Simulation summary

## Si(100)-(2×1) with H-Si-Si-H surface dimers, reaction Si-H* + InMe3 → Si-InMe2* + CH4 (ligand exchange on a hydrogen-ended surface), lateral cell area of 1.18 nm²
r2SCAN+rVV10 results
d(H–C) at the TS (bond formed): 1.60 Å
d(In–Si) at the TS (bond formed): 2.95 Å
TS bond length of the Si–H bond that is cleaved: 1.82 Å
TS bond length of the In–C bond that is cleaved: 2.40 Å
lower limit of the transition-state imaginary frequency: 1179 cm⁻¹

## amorphous HfO2 with 6.7 OH per nm², reaction C6H9* + H* → BuCCH at a full inhibitor layer of 1-hexyne (bound by BuCCH + OH* → C6H9* + H2O; 5.0 per nm²), 1.19 nm² cell
r2SCAN+rVV10 results
remark: one patch of a glass that a learned potential made; the reference surface relaxed to a lower form
dTS(H–C) of the bond formed in the reaction: 1.29 Å
dTS(O–H) of the bond cleaved in the reaction: 1.27 Å
dTS(C–Hf) of the bond cleaved in the reaction: 2.57 Å
lower limit of the transition-state imaginary frequency: 658 cm⁻¹
zero-point energy correction to the activation energy: -0.14 eV

## TiN(111) ending in a complete oxygen layer at the would-be nitrogen sites, with every third O atom bonded to H, reaction O-H* + Mo(cht)(CO)3 → O-Mo(CO)3(cht·H)* (Mo(cht)(CO)3 = tricarbonyl(cycloheptatriene)molybdenum), slab cell with a surface area of 0.93 nm²
r2SCAN+rVV10 results
remark: crowded by its periodic images
dTS(H–C) of the bond formed in the reaction: 1.37 Å
dTS(Mo–O) of the bond formed in the reaction: 2.31 Å
dTS(O–H) of the bond cleaved in the reaction: 1.21 Å
lower limit of the transition-state imaginary frequency: 1275 cm⁻¹
ΔZPE‡ relative to the separated reactants: -0.16 eV

## amorphous SiO2 with 4.1 OH/nm², reaction O-H* + HfCp2Cl2 → O-Hf(C5H5)Cl2* + CpH (HfCp2Cl2 = dichlorobis(cyclopentadienyl)hafnium), slab cell with a surface area of 1.45 nm²
r2SCAN+rVV10 results
remark: one patch of a glass that a learned potential made; the slab has a lower form
dTS(H–C) of the bond formed in the reaction: 1.40 Å
dTS(Hf–O) of the bond formed in the reaction: 2.35 Å
dTS(O–H) of the bond cleaved in the reaction: 1.29 Å
lower limit of the transition-state imaginary frequency: 923 cm⁻¹

## bare ruthenium(0001), reaction C5H14NSi* + NH3 → SiMe3(NMe2) + NH2* at a full inhibitor layer of (dimethylamino)trimethylsilane (bound by SiMe3(NMe2) → SiC5H14N* + ½ H2; 1.9 per nm²), slab cell with a surface area of 1.57 nm²
r2SCAN+rVV10 results
dTS(H–C) of the bond formed in the reaction: 1.34 Å
dTS(N–H) of the bond cleaved in the reaction: 1.37 Å
smallest of the 3 scissile carbon–ruthenium bond distances at the transition state: 2.42 Å
longest carbon–ruthenium distance in the transition state among the 3 such bonds broken in the reaction: 3.36 Å
dTS(N–Ru) of the bond cleaved in the reaction: 2.39 Å
lower limit of the transition-state imaginary frequency: 1372 cm⁻¹